pyrochlore lutetium stannate
functional: r2SCAN, without spin-orbit coupling, averaged at 300 K
direction-averaged hole mass: 1.91 m₀

ZrNH (F-43m, No. 216)
functional: r2SCAN, without spin-orbit coupling, averaged at 300 K, over all directions
direction-averaged hole mass: 0.93 m₀

SnGe3O8 (Immm)
functional: r2SCAN, averaged at 300 K, over all directions
direction-averaged hole mass: 1.46 m₀

t-hafnia
functional: a calculation of effective masses (r2SCAN on HSE06's structure, without spin-orbit coupling)
direction-averaged hole mass: 1.83 m₀
effective hole mass m_h* along the direction of smallest mass: 1.82 m₀
m_h* along the heaviest direction: 1.84 m₀
m*_DOS,h: 6.88 m₀
energy separation between the highest and second-highest valence bands at the VBM k-point: 0.00 eV
closest approach in energy of the top valence band to the next lower band around the VBM: 0.00 eV